Calculations on Ga3Al3P5As in Pmm2 with LAK yield an electron effective mass of 0.36 m_0.

Calculations on NiCo₂SiGe in #187 with GGA-PBE yield a V/N of 12 Å^3/atom.